Crystal & Case & Method & Remark & Result \\
\hline
a free-standing (-111) film of 5 cation layers cut from monoclinic (P21/c) HfO2 & with 4 × (O added as a peroxide) on each face per 44 Å² cell & one-shot HSE06 on r2SCAN+rVV10 orbitals and geometries & this method missed its lab check; the k-mesh can miss a band edge & ionisation energy (from the bulk band edge, mean of both faces) 9.68 eV \\
amorphous TiO2 with 4.1 OH/nm² & reaction O-H* + HfCl4 → O-HfCl3* + HCl at a full inhibitor layer of bis(dimethylamino)dimethylsilane (bound by SiMe2(NMe2)2 + H* → SiC4H12N* + C2H7N; 2.0 per nm²), cell footprint 1.46 nm² & HSE06-D3(BJ)//r2SCAN+rVV10 & not checked against measurements; from a constrained structure, not a true saddle; one patch of a glass that a learned potential made; the products lie above the transition state & transition-state energy (relative to the separated reactants) -0.80 eV; shift of the transition-state energy by the inhibitor (inhibited less uninhibited surface, each at its best site) 0.88 eV \\
adsorbate-free Rh(111) & C atom (in C2H6Si; bonded to 3 H and Si; one of 2 alike) of reacted SiMe3Cl (split into C2H6Si (on Rh), CH3 (on Rh) and Cl (on Rh)), 1.01 nm⁻² coverage & PBEsol ΔSCF on r2SCAN+rVV10 geometries & not checked against measurements; other products may be lower & core-level C 1s binding-energy shift (relative to C bonded to 3 H and Si in gaseous SiMe3Cl, after adding the adsorbate-free surface's work function) -1.39 eV \\
argon–rhodium neutral-atom pair in isolation & zero of energy at infinitely separated atoms, lowest electronic state obtained & scalar-relativistic CCSD(T) & not checked against measurements & interaction energy (2.2 Å apart) 0.351 eV; interaction energy (2.6 Å apart) 0.204 eV; interaction energy (2.8 Å apart) 0.094 eV; interaction energy (3 Å apart) 0.040 eV \\
zircon-type ZrSiO4 & La substituting for Zr, most stable configuration of each charge state & HSE06 & the supercell may bias an open shell's anisotropy; not checked against measurements & transition level above the valence band top at a hydrostatic volume change of -1.5% (+1/0) 0.137 eV; transition level above the valence band top at a hydrostatic volume change of +1.5% (+1/0) 0.153 eV; transition level above the valence band top at -2% biaxial strain in the (001) plane (+1/0) 0.116 eV; transition level above the valence band top at +2% biaxial strain in the (001) plane (+1/0) 0.164 eV; transition level above the valence band top at -1% strain under uniaxial stress along [100] in the most favourable orientation (+1/0) 0.129 eV; transition level above the valence band top at +1% strain under uniaxial stress along [100] in the most favourable orientation (+1/0) 0.145 eV \\
Ru adatom on free-standing 1L 1H-WSe2 with one top-face Se atom exchanged for O & adsorbed from below & r2SCAN+rVV10 & this method missed its lab check & height above the sheet's mid-plane -2.79 Å \\
La-for-Si substitution in the Mo(110)/a-SiO2/Mo(110) stack (excess O: 1.8 nm⁻²) & in amorphous SiO2, 3.9 Å from the outermost electrode layer at interface 1, site with 4 O nearest neighbours, areal density 8.9×10¹³ cm⁻² & PBEsol & one site in one model; the defect moves or rebonds away from this site; includes a wider rearrangement of the stack; not checked against measurements & formation energy at the electrode's Fermi level (against double hcp La and Si) -3.68 eV \\
amorphous Ga2O3 & Ga atom (bonded to 4 O at 1.82 to 1.87 Å) (the 2nd highest in coupling of 3 such), pristine, quenched model 2 & r2SCAN with semicore states & such values missed their lab check; a learned potential made the glass & quadrupole coupling C_Q of ⁷¹Ga -14.9 MHz \\